First-principles data

[hybrid DFT (HSE06)] a C dangling bond (backed by three Si) with added O near the interface of SiO2 on the polar faces of 4H-SiC, 0.9 Å into the 4H-SiC from interface 2, the C face, (000-1), of 4H-SiC against SiO2 (remark: one site in one model; the site was built around H, so may be tight; a lower structure may be missing; the passivant also bonds to other atoms; not checked against measurements): binding energy (positive if bound) relative to a free O atom (charge -1 before and after) = 3.73 eV, binding energy (positive if bound) relative to a free O atom (Fermi level at the CBM of 4H-SiC) = 3.73 eV